DFT results

DFT (r2SCAN) run on orthorhombic TiAl2 [No. 63], (001) slab, 5.6 Å film finished: work function Φ = 4.22 eV
DFT-PBE run on Ti2O, (10-10) film, about 10 Å thick finished: work function Φ = 3.61 eV
DFT-PBEsol run on delta-Ni2Al3 [P-3m1], (10-10) surface, 10.5 Å film finished: work function Φ = 4.61 eV
DFT-PBE run on hexagonal WCr2P3 [No. 187], (11-20) slab, 6.2 Å film (remark: doubtful) finished: work function Φ = 4.57 eV
DFT-PBEsol run on hexagonal CoCu [No. 187], (11-20) slab, 3.7 Å film finished: work function Φ = 4.60 eV
DFT-PBEsol run on orthorhombic CrTaO4 [No. 65], (100) slab, 12.9 Å film finished: work function Φ = 4.90 eV
DFT-PBE run on tetragonal Nb2WMo2 [No. 139], (101) slab, 9.4 Å film finished: work function Φ = 3.56 eV
BLYP run on tetragonal SrAuSi3 [No. 107], (100) slab, 6.6 Å film finished: work function Φ = 3.58 eV
DFT-PBEsol run on NiPt, (110) film, about 8 Å thick ({100} on the underlying cubic axes) finished: work function Φ = 5.40 eV
DFT-PBE run on orthorhombic FeCo4 [No. 71], (001) slab, 12.6 Å film finished: work function Φ = 4.46 eV
DFT (r2SCAN) run on KHg2, (110)-oriented film, about 9 Å thick, with Au for the outermost Hg finished: work function Φ = 3.03 eV
DFT (r2SCAN) run on tetragonal SrSnP [No. 129], (100) slab, 8.6 Å film finished: work function Φ = 3.39 eV
AM05 run on As2Te3, S substituting for As (3-fold site) in a sheet, 25% S (remark: doubtful) finished: work function Φ = 4.18 eV
PBE+D3(BJ) run on monoclinic PdTaNbS6 [No. 8], atomically thin sheet, 2 layers finished: work function Φ = 5.50 eV
RPBE run on AuGa, (001)-oriented film, about 13 Å thick, with Sn for the outermost Ga (remark: doubtful) finished: work function Φ = 4.07 eV
DFT-PBE run on In2GaAsSb2 [Imm2], (010) surface, 13.5 Å film finished: work function Φ = 4.49 eV